DFT results

| Crystal | Space group | Case | Method | Remark | Result |
|---|---|---|---|---|---|
| CuW2O6 | #155 | - | r2SCAN meta-GGA | - | D_calc 8.43 g/cm3; E_hull (compound itself excluded from the hull) 119 meV/atom; E_coh per atom 6.03 eV atom⁻¹; electronic DOS g(EF) 0.20 per eV per atom |
| Ca3FeSb | #221 | - | r2SCAN meta-GGA | - | ΔHf 0.06 eV atom⁻¹ |
| V4O9 | #62 | - | r2SCAN meta-GGA | - | net magnetic moment μ 0.15 Bohr magnetons per atom |
| Al2SiTe | #122 | - | HSE06 hybrid DFT | - | net magnetic moment μ 0.00 Bohr magnetons per atom |
| 2H-tungsten ditelluride | - | temperature: 900, carriers: electrons, doping: 19 | AMSET, without screening, in r2SCAN with spin-orbit coupling | - | electron mobility at 900 K (AMSET) 101 cm² V⁻¹ s⁻¹; thermoelectric power from AMSET for 10¹⁹ electrons/cm³ at 900 K -538 μV K⁻¹; n-type PF_max at 900 K calculated with AMSET 108.4 μW/(cm K²) |
| ScAl2B6 | #191 | - | r2SCAN meta-GGA | - | ΔHf -0.34 eV atom⁻¹ |
| Mo2IrB3 | #63 | - | r2SCAN+rVV10 | - | shear modulus G 154 GPa; Young's modulus E 399 GPa |
| InAsS4 | #82 | - | TASK | - | calculated direct–fundamental bandgap difference (TASK) 0.38 eV |
| ZnAlSiN3 | #4 | - | HSE06 hybrid DFT | - | ΔHf -1.08 eV atom⁻¹ |
| K3C4S(0001) | #156 | - | r2SCAN+rVV10 | - | surface formation energy 0.18 J m-2 |
| Sc3In2Te6 | C2/m | - | r2SCAN+rVV10 | - | D_calc 5.54 g/cm3; E_hull (compound itself excluded from the hull) 42 meV/atom; E_coh per atom 4.06 eV atom⁻¹; electronic DOS g(EF) 0.29 per eV per atom |
| CoNiGa2 | #225 | - | r2SCAN+rVV10, for the best-conducting or the mean polarisation | above a zero of ε1 at 1.63 eV that is too damped to count | lowest plasmon energy ħω_p (highest-conductivity or averaged polarization) 18.04 eV |
| CsPbSb | C2/m | - | r2SCAN meta-GGA | - | net magnetic moment μ 0.00 Bohr magnetons per atom |
| HgZnBe2Te4 | #7 | - | DD-r2SCANH with spin-orbit coupling | - | DD-r²SCANH direct–fundamental gap difference Eg,dir − Eg 0.18 eV |
| Ta3Al2 | #65 | - | r2SCAN meta-GGA | - | ΔHf -0.28 eV atom⁻¹ |
| PaRu3C | #221 | - | r2SCAN+rVV10 | - | net magnetic moment μ 0.00 Bohr magnetons per atom |
| MoRuGe | F-43m | - | HSE06 hybrid DFT | - | calculated bandgap energy 0.11 eV |
| ZnGeF6 | Fm-3m | - | r2SCAN meta-GGA | - | mean atomic volume 13.8 Å³/atom |
| Nd2Ge3Te5Se5 | #31 | - | vdW-DF3-opt2 | 4f moments left out | net magnetic moment μ 0.00 Bohr magnetons per atom |
| CaLa2ZnTi2O9 | P21/c | - | HSE06 hybrid DFT | - | calculated smallest direct gap 4.64 eV; calculated band-gap energy (incl. SOC) 4.57 eV; D_calc 5.77 g/cm3; E_hull (compound itself excluded from the hull) 22 meV/atom |
| SrZn2Al2Ge2 | #164 | - | r2SCAN meta-GGA | - | shear modulus G 36 GPa; Young's modulus E 89 GPa |
| Cu3SiSe3 | #148 | - | r2SCANh | - | ΔHf -0.25 eV atom⁻¹ |
| barium tetraborate (BaB4O7) | #18 | - | r2SCAN with the gap of HSE06, with independent particles | - | largest principal value of the long-wavelength refractive index n∞ 1.75; effective single-oscillator energy 15.2 eV |
| BeAlTiO4 | #62 | - | r2SCAN+U | - | D_calc 3.86 g/cm3; E_hull (compound itself excluded from the hull) -6 meV/atom |
| YTaNb2O6 | #63 | - | r2SCAN meta-GGA | - | bulk modulus K 174 GPa |
| α-magnesium antimonide | - | - | perturbation theory (r2SCAN) | - | ε∞ (AMSET input) 11.3 |
| Li3PS4 | Pna21 | - | r2SCAN meta-GGA | - | net magnetic moment μ 0.00 Bohr magnetons per atom |
| SrPoO3 | #74 | - | vdW-DF-cx | - | D_calc 7.17 g/cm3; E_hull (compound itself excluded from the hull) 27 meV/atom |
| Fe3Ni(112) | #123 | - | r2SCAN meta-GGA | - | workfunction 4.23 eV |
| HgZn3S4 | #215 | - | r2SCAN+rVV10 | - | net magnetic moment μ 0.00 Bohr magnetons per atom |
| KCdWTe2Cl3 | P3 | - | r2SCAN+rVV10 | with spin-orbit coupling | E_hull (compound itself excluded from the hull) 72 meV/atom |
| Y4As3Se | #139 | - | r2SCAN meta-GGA | - | net magnetic moment μ 0.00 Bohr magnetons per atom |